Calculated properties

| crystal | space group | method | result |
|---|---|---|---|
| triclinic SeS7 | P-1 | HSE06 | calculated direct band gap 2.90 eV |
| α-zinc pyrovanadate(111) surface | - | r2SCAN | surface energy per unit area 0.70 J m⁻² |